Calculated properties

## alpha-quartz SiO2 [P3221], Sn on Si's site next to interstitial H, charge -1
r2SCAN results
remark: such values missed their lab check
initial-state O 1s binding-energy shift from the perfect crystal (one atom 4.2 Å from the defect's centre): -0.65 eV
initial-state O 1s binding-energy shift from the perfect crystal (one atom 4.4 Å from the defect's centre): -0.53 eV

## monoclinic HfO2 [P21/c], C on O's site next to a vacancy of O, charge 0, on the O site with 3 Hf at 2.04 to 2.14 Å and the O site with 4 Hf at 2.14 to 2.25 Å
r2SCAN results
remark: such values missed their lab check
initial-state O 1s binding-energy shift from the perfect crystal (one atom 5.1 Å from the defect's centre): 0.28 eV

## β-gallia [C2/m], V_{O}–Ge_{Ga} complex, charge +1, on the O site with 3 Ga at 1.84 to 1.94 Å and the Ga site with 4 O at 1.84 to 1.87 Å
r2SCAN results
remark: such values missed their lab check
initial-state O 1s binding-energy shift from the perfect crystal (one atom 3.0 Å from the defect's centre, the higher in value of 2 sorts there): 0.54 eV
initial-state O 1s binding-energy shift from the perfect crystal (one atom 3.1 Å from the defect's centre): 0.35 eV
initial-state O 1s binding-energy shift from the perfect crystal (one atom 3.4 Å from the defect's centre): 0.58 eV
initial-state O 1s binding-energy shift from the perfect crystal (one atom 3.6 Å from the defect's centre, the lower in value of 2 sorts there): 0.33 eV
initial-state O 1s binding-energy shift from the perfect crystal (one atom 3.6 Å from the defect's centre, the higher in value of 2 sorts there): 0.49 eV

## indium gallium zinc oxide (InGaZnO4) [P2/m], V_{O}–Al_{Ga} complex, Ga and Zn ordered in rows, charge 0, on the O site with 2 Ga at 1.88 to 2.15 Å and 2 Zn at 1.97 Å
r2SCAN results
remark: such values missed their lab check
initial-state O 1s binding-energy shift from the perfect crystal (mean over 2 atoms 4.1 Å from the defect's centre): -0.04 eV

## α-aluminium oxide, Co_{i} defect, charge +3
r2SCAN results
remark: such values missed their lab check
initial-state O 1s binding-energy shift from the perfect crystal (mean over 6 atoms 1.9 Å from the defect's centre): 2.49 eV
initial-state O 1s binding-energy shift from the perfect crystal (one atom 3.3 Å from the defect's centre): 1.19 eV

## baddeleyite (zirconium oxide), Sr_{Zr} defect, charge -2
r2SCAN results
remark: such values missed their lab check
initial-state O 1s binding-energy shift from the perfect crystal (one atom 3.6 Å from the defect's centre): -0.35 eV
initial-state O 1s binding-energy shift from the perfect crystal (one atom 4.7 Å from the defect's centre): -0.58 eV

## zinc monoxide (ZnO), Os_{Zn} defect, charge +2
r2SCAN results
remark: such values missed their lab check
initial-state O 1s binding-energy shift from the perfect crystal (mean over 3 atoms 1.9 Å from the defect's centre): 2.01 eV
initial-state O 1s binding-energy shift from the perfect crystal (one atom 2.1 Å from the defect's centre): 1.15 eV
initial-state O 1s binding-energy shift from the perfect crystal (one atom 2.2 Å from the defect's centre): 1.15 eV

## bixbyite indium sesquioxide [Ia-3], Ag_{In} defect, charge +2, on the In site with 6 O at 2.18 Å
r2SCAN results
remark: such values missed their lab check
initial-state O 1s binding-energy shift from the perfect crystal (mean over 6 atoms 2.0 Å from the defect's centre): 1.70 eV
initial-state O 1s binding-energy shift from the perfect crystal (mean over 2 atoms 4.5 Å from the defect's centre): 0.75 eV

## ordered Hf0.5Zr0.5O2 [Pc], V_{Zr}–V_{O} complex, polar orthorhombic phase, Hf and Zr in alternate (001) planes, charge -2, on the O site with 2 Zr at 2.04 to 2.16 Å and 1 Hf at 2.13 Å
r2SCAN results
remark: such values missed their lab check
initial-state O 1s binding-energy shift from the perfect crystal (one atom 3.1 Å from the defect's centre, the lower in value of 2 sorts there): -1.05 eV
initial-state O 1s binding-energy shift from the perfect crystal (one atom 3.1 Å from the defect's centre, the higher in value of 2 sorts there): -0.24 eV
initial-state O 1s binding-energy shift from the perfect crystal (one atom 3.2 Å from the defect's centre): 0.15 eV
initial-state O 1s binding-energy shift from the perfect crystal (one atom 3.3 Å from the defect's centre): -0.09 eV
initial-state O 1s binding-energy shift from the perfect crystal (one atom 3.4 Å from the defect's centre, the lower in value of 2 sorts there): -0.93 eV
initial-state O 1s binding-energy shift from the perfect crystal (one atom 3.4 Å from the defect's centre, the higher in value of 2 sorts there): -0.22 eV